Computed values

NaTlAg2Te2 [#164]
functional: r2SCAN+rVV10
main component Vzz of the EFG tensor at Na: 0.20 ×10²¹ V/m²
EFG asymmetry parameter η at the Na site: 0.00
magnitude of the Na quadrupole coupling constant: 0.512 MHz
highest-frequency Na NQR line: 0.256 MHz
main component Vzz of the EFG tensor at Tl: 0.88 ×10²¹ V/m²
EFG asymmetry parameter η at the Tl site: 0.00

alpha-uranyl dihydroxide
functional: r2SCAN+rVV10
main component Vzz of the EFG tensor at U: 98.5 ×10²¹ V/m²
EFG asymmetry parameter η at the U site: 0.11
main component Vzz of the EFG tensor at H: 3.46 ×10²¹ V/m²
EFG asymmetry parameter η at the H site: 0.02
magnitude of the H quadrupole coupling constant: 0.239 MHz
highest-frequency H NQR line: 0.181 MHz

Cs2Ag2BaI6 [#12]
functional: r2SCAN+rVV10
main component Vzz of the EFG tensor at Ba: -4.91 ×10²¹ V/m²
EFG asymmetry parameter η at the Ba site: 0.64
magnitude of the Ba quadrupole coupling constant: 28.0 MHz
highest-frequency Ba NQR line: 14.9 MHz

CaYCuS3 [#62]
functional: DFT-r2SCAN
main component Vzz of the EFG tensor at Cu: 1.56 ×10²¹ V/m²
EFG asymmetry parameter η at the Cu site: 0.18
magnitude of the Cu quadrupole coupling constant: 8.29 MHz
highest-frequency Cu NQR line: 4.17 MHz

CaHf2N3 [#194]
functional: DFT-r2SCAN
main component Vzz of the EFG tensor at Ca: -3.66 ×10²¹ V/m²
EFG asymmetry parameter η at the Ca site: 0.00
magnitude of the Ca quadrupole coupling constant: 3.61 MHz
highest-frequency Ca NQR line: 0.774 MHz
main component Vzz of the EFG tensor at Hf: 4.29 ×10²¹ V/m²
EFG asymmetry parameter η at the Hf site: 0.00

C14H11CrNO2 [#2]
functional: r2SCAN+rVV10
main component Vzz of the EFG tensor at N: -5.88 ×10²¹ V/m²
EFG asymmetry parameter η at the N site: 0.16
magnitude of the N quadrupole coupling constant: 2.91 MHz
highest-frequency N NQR line: 2.30 MHz
main component Vzz of the EFG tensor at Cr: 5.57 ×10²¹ V/m²
EFG asymmetry parameter η at the Cr site: 0.26

Rb3Cr(OH)6 [R-3c]
functional: r2SCAN+U
main component Vzz of the EFG tensor at H: 4.61 ×10²¹ V/m²
EFG asymmetry parameter η at the H site: 0.02
magnitude of the H quadrupole coupling constant: 0.319 MHz
highest-frequency H NQR line: 0.241 MHz

Ca2ScAlSe5 [#36]
functional: DFT-r2SCAN
main component Vzz of the EFG tensor at Sc: 0.53 ×10²¹ V/m²
EFG asymmetry parameter η at the Sc site: 0.70
magnitude of the Sc quadrupole coupling constant: 2.80 MHz
highest-frequency Sc NQR line: 0.568 MHz
main component Vzz of the EFG tensor at Al: -1.47 ×10²¹ V/m²
EFG asymmetry parameter η at the Al site: 0.66

TlBi3O4Br2 [#38]
functional: DFT-r2SCAN
main component Vzz of the EFG tensor at Tl: -7.57 ×10²¹ V/m²
EFG asymmetry parameter η at the Tl site: 0.42
main component Vzz of the EFG tensor at O: -6.19 ×10²¹ V/m²
EFG asymmetry parameter η at the O site: 0.16
magnitude of the O quadrupole coupling constant: 3.83 MHz
highest-frequency O NQR line: 1.14 MHz

RbBe2(BO3)F2 [R-3c]
functional: DFT-r2SCAN
main component Vzz of the EFG tensor at O: 6.00 ×10²¹ V/m²
EFG asymmetry parameter η at the O site: 0.60
magnitude of the O quadrupole coupling constant: 3.72 MHz
highest-frequency O NQR line: 1.05 MHz
main component Vzz of the EFG tensor at F: 5.35 ×10²¹ V/m²
EFG asymmetry parameter η at the F site: 0.00

titanous chloride [#12]
functional: r2SCAN+U+rVV10
main component Vzz of the EFG tensor at Ti: 6.52 ×10²¹ V/m²
EFG asymmetry parameter η at the Ti site: 0.01
magnitude of the Ti quadrupole coupling constant: 38.9 MHz
highest-frequency Ti NQR line: 8.34 MHz

Na2Pd(SO4)2 [#2]
functional: DFT-r2SCAN
main component Vzz of the EFG tensor at Na: 0.73 ×10²¹ V/m²
EFG asymmetry parameter η at the Na site: 0.79
magnitude of the Na quadrupole coupling constant: 1.84 MHz
highest-frequency Na NQR line: 1.01 MHz
main component Vzz of the EFG tensor at S: -3.04 ×10²¹ V/m²
EFG asymmetry parameter η at the S site: 0.73